Computed values

With r2SCAN0, we obtain for Ba₈LaZr₆TaO₂₄ (Pm-3m) a density of 6.46 g/cm³. Calculations on RbZnScSe₃ (Cmcm) with r²SCAN yield a density of 4.47 g/cm³, an energy above competing phases of -20 meV/atom and a cohesive energy of 3.84 eV/atom.